DFT results

Crystal	Symmetry	System	Theory	Remark	Result
TaBa₂As₃	-	slab model of the (100) surface, around 13 Å in thickness, indices relative to the ordered structure's axes, outermost As exchanged for P	GGA-PBEsol	-	mean nearest-neighbour (NN) spacing 2.732 Å; distance between the outermost atomic planes 10.17 Å; nearest-neighbour distance from a substitution site to the rest of the slab 2.474 Å
Ni₆Y₂B	Fm-3m, cubic	(111) surface, 8.9 Å thick	HSE	-	calculated energy gap 0.00 eV
Rh₂W	I4₁/amd, tetragonal	(001) surface, 22.9 Å thick	HSE	-	density of electronic states g(E) within roughly 0.2 eV on either side of the Fermi level 0.522 states/eV per atom
NbLi₈O₆	R-3, rhombohedral	-	WC	doubtful: a missing or small moment may come from starting with too little spin, or none	density of electronic states g(E) within roughly 0.4 eV on either side of the Fermi level 0.413 states/eV per atom